Simulation summary

Cleavage through a sheet of Cr on Cu sites in the (111) plane of Cu (Fm-3m) (4.52 Cr per nm² or 1 per 4 primitive cells of the plane, neutral cell, cut between atomic planes 2.06 Å apart) was studied in r²SCAN, where its energy per unit area to pull the two half-crystals rigidly apart by 0.25 Å equals 0.275 J/m^2, its energy per unit area to pull the two half-crystals rigidly apart by 0.45 Å equals 0.689 J/m^2, its energy per unit area to pull the two half-crystals rigidly apart by 0.5 Å equals 0.799 J/m^2, its energy per unit area to pull the two half-crystals rigidly apart by 0.65 Å equals 1.123 J/m^2, its energy per unit area to pull the two half-crystals rigidly apart by 0.9 Å equals 1.611 J/m^2 and its energy per unit area to pull the two half-crystals rigidly apart by 1.4 Å equals 2.313 J/m^2. Within PBEsol, (0001) cleavage through a layer of substitutional Si on Co sites in cobalt metal (P63/mmc, No. 194) (4.78 Si atoms/nm² (1 per 4 primitive surface cells), charge-neutral supercell, cleaved between atomic layers 1.98 Å apart) is found to have an energy per unit area to pull the two half-crystals rigidly apart by 2.2 Å of 4.431 J/m^2 and an unrelaxed W_sep at large separation of 4.732 J/m^2. Within r²SCAN, (111) cleavage through a layer of substitutional Li on Al sites in aluminium (Fm-3m, No. 225) (3.63 Li atoms/nm² (1 per 4 primitive surface cells), charge-neutral supercell, cleaved between atomic layers 2.30 Å apart) is found to have an energy per unit area to pull the two half-crystals rigidly apart by 2.2 Å of 1.575 J/m^2 and an unrelaxed W_sep at large separation of 1.760 J/m^2.